First-principles data

Formula & Symmetry & Case & Theory & Remark & Result \\
\hline
TiN & Fm-3m, cubic & palladium diffusing interstitially & r²SCAN & - & Bader charge of Pd in the lowest-energy configuration 0.06 e; magnetic moment of Pd in the lowest-energy state 0.0 Bohr magnetons; relaxation volume Ω$_{rel}$ of the lowest-energy state 26.1 Å³; d$_{min}$(Pd-N) in the lowest-energy configuration 2.07 Å; d$_{min}$(Pd-Ti) in the lowest-energy configuration 2.25 Å \\
CN on Rh(211) & - & 1.07 nm² cell & optB88-vdW//rev-vdW-DF2 & the surface itself rearranges; may be far too high, as forms that rebuild the surface were set aside & mean formation energy per adsorbate at 12.2 per nm², referenced to CH$_{4}$(g), NH$_{3}$(g) and H$_{2}$(g) 2.62 eV \\